{"compound": "Sr₈CaCu₄Re₃O₂₄", "space_group": "Pm3̄m, cubic", "method": "r²SCAN+U", "mean Bader charge on strontium atoms [e]": 1.65, "mean Bader charge on calcium atoms [e]": 1.56, "mean Bader charge on copper atoms [e]": 1.28, "mean Bader charge on rhenium atoms [e]": 3.13, "mean Bader charge on oxygen atoms [e]": -1.22}
{"compound": "K2PO4", "space_group": "P21/c", "method": "r²SCAN", "mean Bader charge on potassium atoms [e]": 0.88, "mean Bader charge on phosphorus atoms [e]": 3.81, "mean Bader charge on oxygen atoms [e]": -1.39}